rhombohedral Ba$_{2}$PdS (space group #166) by hybrid DFT (HSE06) → C$_{33}$ 60.18 GPa, C$_{44}$ 22.72 GPa, ν$_{H}$ 0.273, longitudinal wave speed c$_{L}$ in a polycrystal 3.466 km s⁻¹, transverse acoustic velocity v$_{T}$ in polycrystalline form 1.936 km s⁻¹, Debye temperature from elastic constants 198.2 K